DFT results

| crystal | symmetry | system | functional | remark | work function [eV] |
|---|---|---|---|---|---|
| TaNb₂Mo₅ (100) surface | I4/mmm | 6.7 Å thick film | DFT-LDA | - | 4.5 |
| RhPt₃ (110) surface | P4/mmm | 3.9 Å thick film | r²SCAN | - | 5.7 |
| MgIn₂P₂ (101̄0) surface | P6₃/mmc | 13.6 Å thick film | GGA-PBEsol | - | 4.9 |
| NiSnBi | - | (11-20) film, around 8 Å in thickness, indices relative to the ordered structure's axes, outermost Sn exchanged for Sb | r²SCAN | - | 4.3 |
| IrRh₃ (111) surface | Pm3̄m | 10.9 Å thick film | mBEEF | - | 5.3 |
| Ir₄RhAl₅ (110) surface | P4/mmm | 6.3 Å thick film | r²SCAN | - | 5.0 |
| MoPd₂ (0001) surface | R3̄m | 6.7 Å thick film | HSE | - | 4.1 |
| Zr₃MoRu₂Si₃ (010) surface | Amm2 | 5.9 Å thick film | r²SCAN | - | 3.9 |
| YSc₂Hf₃N₆ (010) surface | C2/m | 4.8 Å thick film | r²SCAN | - | 2.9 |
| Mn₂FeAl₃ (110) surface | P4/mmm | 4.0 Å thick film | vdW-DF | - | 4.3 |
| Ti₂ZnAl₃ | - | (100) film, around 8 Å in thickness, indices relative to the ordered structure's axes, outermost Al exchanged for In | TM | - | 4.4 |
| Ti₂NbSn (110) surface | Ama2 | 6.4 Å thick film | HSE | - | 3.8 |
| Ag₂CrO₂ | - | (10-10) film, around 10 angstroms thick, outermost silver swapped out for gold | vdW-DF-cx | doubtful | 4.9 |
| ordered Ba₀.₅Sr₀.₅ (110) surface | Fd3̄m | 10.1 Å thick film | HSE | - | 2.4 |
| Mg4Au3Ga | P4/mmm | (110) surface, 11.6 Å film | PBEsol+D3(BJ) | - | 4.1 |
| Ca₄IrCu (001) surface | C2/c | 8.0 Å thick film | r²SCAN+D3(BJ)-ATM+SOC | - | 2.7 |